crystal & case & theory & remark & result \\
\hline
Al2O3 on Al0.25Ga0.75N(0001) & N atom (bonded to 2 Al at 1.89 to 1.90 Å and 2 Ga at 1.96 to 1.97 Å; 3.2 Å from the defect's centre; 4.1 Å into the Al0.25Ga0.75N from the interface at the Ga face (0001) of Al0.25Ga0.75N) at an N vacancy (charge 0; spin moment 1 μB; 4.0 Å into the Al0.25Ga0.75N from the interface at the Ga face (0001) of Al0.25Ga0.75N) in a stack & PBEsol ΔSCF on HSE06 geometries & atoms' shifts narrowly missed their lab check; one small model of the interface; the glass has partly ordered & initial-state part of the N 1s shift (relative to the mean line inside the Al0.25Ga0.75N without the defect) -0.26 eV; final-state (screening) part of the N 1s shift (relative to the mean line inside the Al0.25Ga0.75N without the defect) -0.04 eV \\
hydroxylated m-HfO$_2$(-111) slab with 2.3 singly coordinated and 2.3 bridge-bonded OH groups per nm² of surface & N atom (in C2CoNO3; bonded to O and Co) of the adsorbed product of the step Co(CO)3(NO) → Co(CO)2(NO)* + CO, adsorbate coverage of 0.76 per nm² & r²SCAN ΔSCF on r²SCAN+rVV10 geometries & not checked against measurements; the product may have lower forms & initial-state part of the N 1s shift (relative to N bonded to O and Co in gaseous Co(CO)3(NO)) -0.55 eV \\